Simulation summary

crystal, symmetry, system, functional, DOS within ~0.2 eV of E_F [states/eV per atom]
Ir5Pt(110) surface, No. 123, d_slab = 5.8 Å, N12, 1.412